Simulation summary

formula; space group; case; functional; remark; result
tetragonal HfZr₃Pd₂; #99; (110) surface plane, 7.0 Å film; GGA-PBEsol; -; work function Φ 3.85 eV
orthorhombic Zn₃Se₂Te; #44; Sb substituting for Se, 1 in 10; HSE; doubtful: it includes the strain energy of another functional's geometry; energy of substitution 2.81 eV
tetragonal Sr₄Zn; #139; neutral O interstitial defect, 25-atom cell, Zn-rich; r²SCAN; -; defect formation enthalpy ΔHf -5.47 eV
Nb11Mo; Cmmm; (010) surface, 13.8 Å film; HSE; -; DOS near EF (about ±0.2 eV) 1.055 states/eV per atom